B1WC gives Zn3AsBr3 (Pm) a computed band gap of 2.10 eV. GGA-PBEsol gives LaMn2Sb2 (P-3m1) a formation enthalpy of -0.28 eV/atom. r2SCAN+D3(BJ)-ATM gives Ti3Zn2CuGa6 (C2/m) a density of states within about 0.4 eV of the Fermi energy of 0.300 states/eV per atom. LDA gives MgZn3CdTe5 (P1) a mh* (harmonic average over directions) of 0.203 m_e. LDA predicts that AgIn (P63/mmc) has a density of states within about 0.2 eV of the Fermi energy of 0.407 states/eV per atom and a Fermi velocity averaged over the Fermi surface of 10.70 10⁵ m/s. r²SCAN predicts that In4BP4As (I-4m2) (P = 1 GPa) has a lowest q = 0 optical phonon frequency ν_opt (minus sign if imaginary) of 38.99 1/cm. r2SCAN+rVV10 predicts that rhombohedral graphite (C) (R-3m) (at 3 GPa) has a volume change of -5.261 %. vdW-DF3-opt1 predicts that MgZnO2 (I41/amd) has a volume per atom of 9.6 Å³/atom. GGA-PBEsol predicts that ZrSnO4 (Cmmm) has a volume per atom of 12.5 Å³/atom. BEEF-vdW predicts that InAl4PSb4 (I-4) has an effective mass of electrons of 0.08 m_e. SOGGA gives RuPdAs (F-43m) a volume per atom of 15.4 Å³/atom. rVV10 predicts that In3GaSe4I4 (P1) has a bulk modulus B0 of 19 GPa. GGA-PBEsol predicts that ZrNbNiSi3 (Amm2) has a θD^el of 475.3 K. GGA-PBEsol predicts that Na2Al2S3Te (C2) (remark: doubtful) has a mh* (harmonic average over directions) of 1.464 m_e. r²SCAN gives TiMoCo2 (Cmmm) a formation enthalpy of 0.02 eV/atom. r²SCAN predicts that RuPt (P-6m2) has a bulk resistivity at room temperature of 22.8 uOhm cm. GGA-PBEsol gives GeSi5 (Imm2) (at 4 GPa) a volume per atom of 19.6 Å³/atom. r2SCAN+D4 gives Ba2ZnIn (Fm-3m) a volume per atom of 36.3 Å³/atom. PET-OMat-S (machine-learned potential) predicts that YNi3Ga2 (Cmmm) has a formation enthalpy of -0.54 eV/atom. r²SCAN gives Au2HgSnSSe3 (Cm) (lattice parameters set to Ag2HgSnSSe3 values) (remark: doubtful: this method may have relaxed the cell to another structure than the given one) a computed band gap of 0.42 eV. AM05 gives CGe2Si5 (I-42m) a volume per atom of 17.7 Å³/atom. MACE-MPA-0 (machine-learned potential) gives TiAg2Au (I4/mmm) a stiffness matrix element C44 of 58.15 GPa, a νH of 0.352, a longitudinal acoustic velocity (polycrystalline average) of 3.802 km/s, a speed of sound (shear waves, polycrystal) of 1.818 km/s and a θD^el of 235.6 K. MGGAC gives Mg2SeTe (R-3m) an effective mass of electrons of 0.28 m_e. HSE06 gives Cu3Si2 (R-3m) a volume per atom of 12.6 Å³/atom. vdW-DF2 predicts that Be2Hg2STe3 (Pmm2) (-1% isotropic strain within the (001) plane) has a lowest q = 0 optical phonon frequency ν_opt (minus sign if imaginary) of -26.97 1/cm. GGA-PBEsol gives LiO8 (Cm) (P = 3 GPa) a density of states within about 0.2 eV of the Fermi energy of 0.263 states/eV per atom. optB86b-vdW predicts that SrGa4 (Fmmm) (remark: doubtful) has a density of states within about 0.4 eV of the Fermi energy of 0.229 states/eV per atom. GGA-PBEsol gives MgHg2ZnS4 (R3m) a bulk modulus B0 of 62 GPa. PET-OMAD-S (machine-learned potential) predicts that BaWAs3 (C2/m) (P = 4.5 GPa) (remark: without LO-TO splitting) has a highest optical phonon frequency at Γ of 301 1/cm. LC-ωPBE gives ZrRu2Si (Fm-3m) (at 1.5 GPa) a computed lowest direct bandgap of 5.206 eV. GGA-PBEsol gives Ba4CaTe5 (I4/mmm) (+2.4% biaxial strain in (110), no Poisson relaxation) (remark: without LO-TO splitting) a highest optical phonon frequency at Γ of 150 1/cm. HSE06 gives BeCdHg2Te4 (P-42m) a computed lowest direct bandgap of 1.175 eV.